First-principles data

compound & symmetry & theory & remark & formation energy referenced to the Pm-3n phases of Mo3Ge and Mo3Al [meV per atom] \\
\hline
Mo6AlGe & Pm-3 & DFT-HSE06 & doubtful: it includes the strain energy of another functional's geometry & -11.39 \\